Simulation summary

Ir$_3$Y (space group C2/m); r²SCAN; minimum interatomic distance 2.620 Å
BaO$_6$V$_2$ (space group P2$_1$/c); r²SCAN; minimum interatomic distance 1.644 Å
AuCaGa (space group C2/m); r²SCAN; minimum interatomic distance 2.586 Å
AgNiSr$_3$ (space group C2/m); r²SCAN; minimum interatomic distance 2.248 Å
CuMn$_4$O$_8$ (space group C2/m); GGA-PBEsol; minimum interatomic distance 1.873 Å
AgAuCuIn$_3$ (space group C2/m); r²SCAN; minimum interatomic distance 2.638 Å
Ca2AgGaN (space group P21/m); r²SCAN; minimum interatomic distance 1.939 Å
As$_2$In$_5$Sb$_3$ (space group Cm); r²SCAN; minimum interatomic distance 2.651 Å
CuO$_8$P$_2$Sr$_2$ (space group C2/m); HSE (remark: not the ground state); minimum interatomic distance 1.514 Å
Bi$_2$Br$_2$MgMnS$_4$ (space group C2/m); HSE (remark: not the ground state); minimum interatomic distance 2.542 Å
Sr2PbSnO6 (space group P21/c); HSE; minimum interatomic distance 2.064 Å
Ag$_2$CdS$_3$SeSi (space group Cm); HSE; minimum interatomic distance 2.135 Å
BaCuScTe$_3$ (space group P2$_1$/m); HSE; minimum interatomic distance 2.673 Å
Ag8Al3 (space group C2/m); r²SCAN; minimum interatomic distance 2.790 Å
NiSe$_4$V$_2$ (space group C2/m); r²SCAN; minimum interatomic distance 2.405 Å
CdRb$_2$S$_4$Zn$_2$ (space group C2/m); HSE; minimum interatomic distance 2.311 Å
(11$\bar{2}$0) CoFeMnNi surface (space group P3m1), d$_{slab}$ = 7.3 Å; GGA-PBEsol (remark: doubtful); minimum interatomic distance 2.300 Å
CrP$_4$ (space group C2/c); GGA-PBEsol; minimum interatomic distance 2.204 Å
pyrite-type LiO$_2$; r²SCAN (remark: doubtful); minimum interatomic distance 1.330 Å
Ba2ThAg2Se5 (space group C2/m); HSE; minimum interatomic distance 2.643 Å
Cd$_2$MgSe$_3$ (space group C2/m); HSE; minimum interatomic distance 2.751 Å
Ga8Al3 (space group C2/m); r²SCAN; minimum interatomic distance 2.809 Å
AgHgRbSe$_2$ (space group C2/m); r²SCAN; minimum interatomic distance 2.571 Å
AlAs$_5$BGa$_3$ (space group Cm); HSE; minimum interatomic distance 2.090 Å